First-principles data

crystal; symmetry; functional; result
Zr2Mn2YLi3N6(20-1) slab; Cm; r2SCAN; surface energy γ 0.89 J/m²
GaCuMn2; I4/mmm; r2SCAN; cell volume per atom 13.7 Å³ per atom